compound, symmetry, case, method, remark, result
Pd4Te, P-421c, -, GGA-PBEsol, -, incompressibility 157 GPa
Sb3AsS6, -, "Se substituting for S (site 4 of 6) in a sheet, 1 in 18", GGA-PBEsol, doubtful, conduction band minimum below the vacuum level 4.49 eV